Simulation summary

PBEsol run on AgIn(101̄0) surface (P6/mmm), film 8.2 angstroms in thickness finished: surface formation energy = 0.6 J m-2
r2SCAN run on Co₂PtTe₆(112̄0) surface (P3̄1m), film 10.0 angstroms in thickness finished: surface formation energy = 0.7 J m-2
PET-OMat-S (machine-learned potential) run on Ga₂Sn₂Bi(100) surface (P4/mbm), film 4.3 angstroms in thickness finished: surface formation energy = 0.4 J m-2
SCAN+rVV10 run on Zr₂Sn(100) surface (P4/nmm), film 10.2 angstroms in thickness (remark: doubtful: it includes the strain energy of another functional's geometry) finished: surface formation energy = 2.0 J m-2